DFT results

crystal	space group	case	functional	remark	result	experimental value
Nb4Rh	R-3m	(0001) slab, thickness t = 13.8 Å	r2SCAN meta-GGA	-	γ_surf 3.26 J/m2	-
BaO5Sr4	C2/m	(010) slab, thickness t = 3.7 Å	r²SCAN+D4	-	γ_surf 0.96 J/m2	-
AgIn4Zr5	P4/mmm	-	r2SCAN meta-GGA	-	enthalpy of formation -0.36 eV per atom	-
V3S4	P63/m	P substituting for S (4-fold site), 1 in 16	r2SCAN meta-GGA	-	DOS within ~0.4 eV of EF 0.537 states/eV per atom	-
NiPtTa4	-	(101)-oriented slab, thickness ≈ 8 Å	DFT (PBEsol)	-	unit cell dimension a 6.251 Å; lattice constant b 8.005 Å; ⟨dNN⟩ 2.540 Å; z_max − z_min of the atomic positions 6.289 Å	-
Nb8Ni	I4/mmm	(100) slab, thickness t = 4.8 Å	HISS	-	workfunction 3.70 eV	-
Ag2CaGa	R-3m	-	HSE06 hybrid DFT	-	calculated electronic band gap 0.00 eV	-
La4Sb2Sn	I-42d	indium atom occupying a tin lattice site, 1/4 substitution	r²SCAN+SOC	-	DOS within ~0.4 eV of EF 0.851 states/eV per atom	-
Ba3In4La	P4/mmm	-	HSE06 hybrid DFT	-	DOS within ~0.4 eV of EF 0.587 states/eV per atom	-
O2SrZn	P3121	(10-10) slab, thickness t = 11.4 Å	HSE06 hybrid DFT	-	valence band maximum below the vacuum level 5.28 eV	-
Ta4TiW5	P4/mmm	-	GAM	-	calculated electronic band gap 0.00 eV	-
Cl4F2Rb2V	C2/m	oxygen atom occupying a chlorine lattice site (site 1 of 2), 1/16 substitution	r2SCAN meta-GGA	-	unit cell dimension a 9.140 Å; lattice constant b 10.07 Å; lattice parameter c 6.679 Å; ⟨dNN⟩ at the dopant site 1.588 Å; volume change per atom -0.981 %	-
Zr6ZnSb2	P31m	neutral H interstitial, 27-atom cell	DFT (PBEsol)	-	DOS within ~0.4 eV of EF 0.648 states/eV per atom	-
wurtzstannite Cu2Se4SiZn	-	boron atom occupying a zinc lattice site, 1/4 substitution	HSE06 hybrid DFT	-	calculated width of the largest electronic gap close to EF 0.992 eV; calculated E_LUMO − E_HOMO 0.000 eV	undoped Cu2Se4SiZn (wurtz-stannite, Pmn21): band gap 2.2 eV (300 K, indirect)
Pb2SeTe	Pmn21	(110) slab, thickness t = 12.6 Å	DFT (PBEsol)	-	electron affinity (EA) 4.10 eV	-
Br6K2Te	P21/c	iodine atom occupying a bromine lattice site (site 2 of 3), 1/24 substitution	DFT (PBEsol)	-	ΔE_sub 0.36 eV	-
Ir5Rh4	I4/mmm	-	PET-MAD-S 1.6 (machine-learned potential)	-	enthalpy of formation -0.01 eV per atom	-
AsIn	-	neutral indium vacancy, 32-atom supercell	r2SCAN meta-GGA	doubtful: the moment doesn't fit the electron count, so bands are partly filled on this k-mesh	total spin moment per cell 1.888 μ_B; maximum site-projected spin moment 0.165 μ_B	-
Nb3Si2	P4/mbm	Pt substituting for Si, 1 in 12	DFT (PBEsol)	-	DOS within ~0.4 eV of EF 0.517 states/eV per atom	-
Al5As8Ga3	Pm	neutral arsenic vacancy (site 3 of 8), 32-atom supercell	r2SCAN meta-GGA	-	calculated width of the largest electronic gap close to EF 0.508 eV; calculated E_LUMO − E_HOMO 0.000 eV	-
Ga2LaSr	P21/m	(010) slab, thickness t = 10.8 Å	DFT (PBEsol)	-	DOS within ~0.2 eV of EF 1.023 states/eV per atom	-
Si6Ti2V	C222	-	DFT-LDA	doubtful: it includes the strain energy of another functional's geometry	enthalpy of formation -0.58 eV per atom	-
V5S4	I4/m	(101) surface, 11.8 Å film	HSE06 hybrid DFT	-	calculated electronic band gap 0.00 eV	-
Br4Cl2ReTl2	C2/m	(001) slab, thickness t = 11.8 Å	r²SCAN+rVV10	not the ground state	γ_surf 0.17 J/m2	-
S3Sc2	Fddd	platinum atom occupying a scandium lattice site (site 1 of 2), 1/16 substitution	HSE06 hybrid DFT	-	unit cell dimension a 7.424 Å; lattice constant b 10.37 Å; lattice parameter c 22.03 Å; mean dopant–neighbour distance over the 6 closest atoms 2.498 Å; volume change per atom -0.623 %	-
Al5Ni4Ru	C2/m	-	SevenNet-l3i5 (machine-learned potential)	without LO-TO splitting	highest phonon wavenumber at q = 0 (without LO–TO splitting) 366 cm^-1	-
Sc2AuAg3	P4mm	Cd substituting for Ag (next to 5 Ag and 5 Sc), 1 in 12	r²SCAN+rVV10	-	DOS within ~0.4 eV of EF 0.350 states/eV per atom	-
Bi2NaNbO6	P21/c	(010) slab, thickness t = 12.1 Å	DFT (PBEsol)	-	γ_surf 0.54 J/m2	-
BaAu2Si	I41/amd	-	LAK	doubtful: it includes the strain energy of another functional's geometry	enthalpy of formation -0.52 eV per atom	-
Pt2Se3Te3Ti	P3m1	iodine atom occupying a tellurium lattice site (site 1 of 3), 1/12 substitution	r²SCAN+D3(BJ)	doubtful	maximum site-projected spin moment 0.564 μ_B	-
fct CoPt	-	scandium atom occupying a cobalt lattice site, 1/16 substitution	DFT (PBEsol)	-	ΔE_sub -2.38 eV	-
IrSrTi	P4/nmm	(100) slab, thickness t = 6.4 Å	DFT (PBEsol)	-	workfunction 3.32 eV	-